Computed values

Calculations on a Gd dopant on a Sn site in inverse spinel zinc orthostannate (space group P4₁22, no. 91) with r2SCAN yield a Bader charge of the Gd atom (defect charge +1) of 2.14 e and a Bader charge of the Gd atom (defect charge -1) of 2.15 e.
With r2SCAN+rVV10, we obtain for a Gd dopant on an As site in arsenic triselenide (space group C2/m, no. 12) (4i lattice site, nearest-neighbour shell of 6 Se atoms, mean separation 2.68 Å) (remark: this charge state isn't settled) a Bader charge of the Gd atom (defect charge -2) of 1.77 e.